{"compound": "YYbAl2O6", "space_group": "P-3m1", "method": "DFT-PBEsol", "elastic stiffness c13 [GPa]": 153.5, "elastic stiffness c33 [GPa]": 289.5, "elastic stiffness c44 [GPa]": 134.5, "νH": 0.293, "vL (polycrystal) [km s⁻¹]": 7.229, "polycrystalline transverse sound velocity [km s⁻¹]": 3.913}
{"compound": "Al2SeS", "space_group": "P63mc", "method": "PBE+D3(BJ)", "elastic stiffness c13 [GPa]": 9.76, "elastic stiffness c33 [GPa]": 37.84, "elastic stiffness c44 [GPa]": 8.64, "νH": 0.252}
{"compound": "LuGa2AlO6", "space_group": "R3", "method": "DFT-PBEsol", "elastic stiffness c13 [GPa]": 107.2, "elastic stiffness c33 [GPa]": 271.7, "elastic stiffness c44 [GPa]": 77.53, "νH": 0.306, "vL (polycrystal) [km s⁻¹]": 6.511, "polycrystalline transverse sound velocity [km s⁻¹]": 3.442}
{"compound": "ZnHfP2", "space_group": "R3m", "method": "DFT-PBE", "elastic stiffness c13 [GPa]": 42.09, "elastic stiffness c33 [GPa]": 95.54, "elastic stiffness c44 [GPa]": 7.44, "νH": 0.387, "vL (polycrystal) [km s⁻¹]": 3.885, "polycrystalline transverse sound velocity [km s⁻¹]": 1.669}
{"compound": "3R-niobium disulphide", "method": "PBE+D3(BJ)", "elastic stiffness c13 [GPa]": 10.75, "elastic stiffness c33 [GPa]": 63.24, "elastic stiffness c44 [GPa]": 12.86, "νH": 0.264}
{"compound": "HfZrCN", "space_group": "P4/mmm", "method": "DFT-PBEsol", "elastic stiffness c13 [GPa]": 107.1, "elastic stiffness c33 [GPa]": 576.0, "elastic stiffness c44 [GPa]": 173.3, "νH": 0.203, "vL (polycrystal) [km s⁻¹]": 7.166, "polycrystalline transverse sound velocity [km s⁻¹]": 4.373}
{"compound": "HfGeO4", "space_group": "P-421m", "method": "DFT-PBE", "elastic stiffness c13 [GPa]": 139.5, "elastic stiffness c33 [GPa]": 448.1, "elastic stiffness c44 [GPa]": 110.8, "νH": 0.269, "vL (polycrystal) [km s⁻¹]": 6.699, "polycrystalline transverse sound velocity [km s⁻¹]": 3.763}
{"compound": "Bi2InGaO6", "space_group": "P-6m2", "method": "DFT-PBE", "elastic stiffness c13 [GPa]": 114.8, "elastic stiffness c33 [GPa]": 179.3, "elastic stiffness c44 [GPa]": 66.00}
{"compound": "V2C", "space_group": "P-3m1", "method": "DFT-PBEsol", "elastic stiffness c13 [GPa]": 111.2, "elastic stiffness c33 [GPa]": 469.4, "elastic stiffness c44 [GPa]": 50.15, "in-plane Drude plasma frequency [eV]": 2.405, "bulk resistivity × MFP, directional mean [10⁻¹⁶ Ω m²]": 24.08, "ab-plane ρ × λ [10⁻¹⁶ Ω m²]": 24.98}
{"compound": "In3ScN4", "space_group": "P3m1", "system": "lattice fixed to that of In3AlN4", "method": "DFT-r2SCAN", "elastic stiffness c13 [GPa]": 145.5, "elastic stiffness c33 [GPa]": 261.7, "elastic stiffness c44 [GPa]": 41.32, "νH": 0.383, "vL (polycrystal) [km s⁻¹]": 6.271, "polycrystalline transverse sound velocity [km s⁻¹]": 2.734}
{"compound": "GaBPAs", "space_group": "R3m", "method": "DFT-PBEsol", "elastic stiffness c13 [GPa]": 42.37, "elastic stiffness c33 [GPa]": 243.6, "elastic stiffness c44 [GPa]": 65.69, "νH": 0.206, "empirically estimated Vickers hardness [GPa]": 11.10, "vL (polycrystal) [km s⁻¹]": 6.615}
{"compound": "ScInGa2O6", "space_group": "P-3m1", "method": "DFT-PBEsol", "elastic stiffness c13 [GPa]": 138.9, "elastic stiffness c33 [GPa]": 278.3, "elastic stiffness c44 [GPa]": 99.04, "νH": 0.315, "vL (polycrystal) [km s⁻¹]": 7.157, "polycrystalline transverse sound velocity [km s⁻¹]": 3.723}